Calculated properties

| Formula | Symmetry | System | Theory | Remark | Result |
|---|---|---|---|---|---|
| calcite calcium carbonate | - | - | r2SCAN | - | net spin moment 0.00 Bohr magnetons per atom |
| ErHfN2 | P63/mmc, No. 194 | - | r2SCAN | 4f moments left out; the magnetic order is undecided | net spin moment 0.05 Bohr magnetons per atom |
| CaMnSi | P4/nmm | (001) surface | r2SCAN | - | adsorption energy of intact NH3 (r²SCAN) -0.70 eV |
| potassium octafluorotantalate | P63mc, No. 186 | - | r²SCAN+rVV10 | - | net spin moment 0.00 Bohr magnetons per atom |
| Sr10As2Se7 | C2/m, No. 12 | - | r2SCAN | - | atomic volume 32.0 A^3/atom |
| LaCu2NiFe4O12 | Immm, No. 71 | - | r²SCAN+U | - | density 6.00 g cm⁻³; ΔE vs. competing phases 33 meV/atom |
| Cs2HfTa3O9F3 | P-43m, No. 215 | - | r2SCAN | - | density 6.63 g cm⁻³; ΔE vs. competing phases 27 meV/atom; cohesive energy (E_coh) 6.58 eV atom⁻¹ |
| Fe5SiB2 | I4/mcm | - | r2SCAN | - | density 6.91 g cm⁻³; ΔE vs. competing phases -3 meV/atom; cohesive energy (E_coh) 5.31 eV atom⁻¹; N(E_F) 0.52 per eV per atom |